Calculated properties

1. ordered Sn0.2Ge0.1Si0.7 (R3m, #160): DFT (PBEsol) elastic stiffness coefficient c44 42.28 GPa, Poisson's ratio from the Hill-averaged bulk and shear moduli 0.250, empirically predicted hardness HV 6.722 GPa, longitudinal wave speed cL in a polycrystal 6.032 km/s, S-wave velocity of the polycrystalline material 3.482 km/s, θD from elastic constants 405.2 K